DFT results

| crystal | symmetry | functional | result |
|---|---|---|---|
| MnFeIrGa | F$\bar{4}$3m | r2SCAN | real dielectric function ε$_{1}$(633 nm) 6.3; imaginary relative permittivity (2nk) at 633 nm 22 |
| Cs3Na2VF9 | C2/m | r2SCAN+U | minimum V–F interatomic distance 1.85 Å; minimum Na–F interatomic distance 2.18 Å; minimum Cs–F interatomic distance 2.91 Å |
| CaZnGa$_{3}$ | I$\bar{4}$m2 | r2SCAN | K$_{0}$ 65 GPa |
| La$_{2}$NiAu$_{3}$Ga$_{4}$ | P$\bar{4}$m2 | r2SCAN | plasma frequency ω$_{p}$ 4.13 eV; root-mean-square Fermi velocity 4.83 ×10⁵ m/s; product of electrical resistivity ρ and carrier mean free path λ 14.6 ×10⁻¹⁶ Ω m²; lowest free-carrier plasma energy 2.45 eV; largest principal plasma frequency 4.75 eV; ρλ product along the best axis 11.1 ×10⁻¹⁶ Ω m² |
| AuZnGa | F$\bar{4}$3m | r2SCAN | DOS at E$_{F}$ with SOC 0.33 per eV per atom |
| C$_{13}$H$_{13}$CuKN$_{2}$O$_{3}$S | P$\bar{1}$ | r2SCAN+rVV10 | effective density of states for holes at T = 300 K 1e+21 cm⁻³; E(VB) − E(VB−1) in the spin channel of the valence-band maximum 0.00 eV; depth of the opposite-spin valence-band top below the VBM 0.01 eV |
| La3MgZn4 | R-3m | r2SCAN | unscreened free-electron (Drude) plasma energy 3.13 eV; smallest principal Drude plasma energy ħω_p 2.95 eV; energy of the lowest-lying plasmon 11.99 eV; plasmonic FOM (−Re ε/Im ε) at 633 nm 0.37; opaque-surface solar absorptance α$_{sol}$ 36 %; luminous transmittance T$_{lum}$ for a 10 nm thin film 23 % |
| CaY$_{5}$Ru$_{4}$ | P4/mmm | r2SCAN | principal EFG component V$_{zz}$ at the Ca site -1.07 ×10²¹ V/m²; EFG asymmetry (Ca) 0.00; absolute value of the nuclear quadrupole coupling constant of calcium 1.06 MHz; highest Ca NQR frequency 0.227 MHz |
| Cs$_{2}$HgBe$_{2}$I$_{6}$ | P$\bar{1}$ | r2SCAN+rVV10 | energy above the convex hull 61 meV per atom; cohesive energy per atom 2.69 eV per atom; crystal density 4.53 g/cm^3; formation energy E$_{f}$ calculated with spin–orbit coupling (SOC) -0.958 eV per atom |
| SrAmHfTiO6 | F-43m | r2SCAN+U | 450 nm reflectance 18 %; 550 nm reflectance 15 %; 633 nm reflectance 12 %; 650 nm reflectance 12 % |
| C$_{18}$H$_{16}$N$_{2}$O$_{2}$ | P$\bar{1}$ | r2SCAN+rVV10 | E(VB) − E(VB−1) 0.06 eV |
| Ba$_{5}$AuBi$_{2}$O | P4/mmm | r2SCAN+rVV10 | avg. Im ε$_{inter}$ for λ from 800 to 2500 nm 3.1 |
| Sr3Nb2O7 | I4/mmm | HSE06 | theoretical bandgap energy 0.00 eV |
| Ti$_{4}$Ni$_{3}$Ga | R$\bar{3}$m | r2SCAN | elastic modulus c$_{11}$ 216 GPa; elastic modulus c$_{12}$ 143 GPa; elastic modulus c$_{13}$ 108 GPa; elastic modulus c$_{33}$ 236 GPa; elastic modulus c$_{44}$ 24.8 GPa; elastic modulus c$_{14}$ 0.5 GPa |
| Ag$_{2}$MgMnO$_{4}$ | P2/m | HSE06 | highest Mn on-site moment magnitude within atom-centered spheres 2.70 μB |
| Cu$_{8}$Au$_{4}$Ge | Pmm2 | r2SCAN | principal EFG component V$_{zz}$ at the Ge site -10.8 ×10²¹ V/m²; EFG asymmetry (Ge) 0.01; absolute value of the nuclear quadrupole coupling constant of germanium 51.3 MHz; highest Ge NQR frequency 8.55 MHz |
| YSc2MgIn4 | R-3m | r2SCAN | V/N 23.6 Å³/atom |
| C20H28MnNa2O26 | C2/m | r2SCAN+U+rVV10 | crystal density 1.82 g/cm^3 |
| BaCaPt2Zn2 | P-3m1 | r2SCAN | V/N 23.1 Å³/atom |
| C$_{14}$H$_{12}$Cl$_{2}$Cu$_{2}$N$_{6}$ | C2/c | r2SCAN+rVV10 | ⟨V$_{Bader}$⟩(Cu) 14.1 Å³; ⟨V$_{Bader}$⟩(C) 9.6 Å³; ⟨V$_{Bader}$⟩(N) 10.7 Å³; ⟨V$_{Bader}$⟩(H) 5.7 Å³; ⟨V$_{Bader}$⟩(Cl) 31.0 Å³ |
| Y2CuB2 | Cmmm | r2SCAN | volume scaling exponent of the magnetic moment 1.19; bulk modulus 96.9 GPa |
| YCoIn$_{2}$ | Cmcm | r2SCAN | bulk resistivity times mean free path along the axis where the product is largest 40.4 ×10⁻¹⁶ Ω m² |
| MgRuSb | P4/nmm | r2SCAN | DOS at E$_{F}$ with SOC 0.61 per eV per atom |
| Rb$_{3}$Fe$_{2}$S$_{4}$ | Pnma | r2SCAN+rVV10 | minimum Fe–S interatomic distance 2.27 Å; minimum Rb–S interatomic distance 3.22 Å |